First-principles data

r2SCAN predicts that monoclinic La2Pd2Al3 (space group C2/m) has a worst-axis resistivity scaling figure of merit ρ0 × λ of 20.7 ×10⁻¹⁶ Ω m².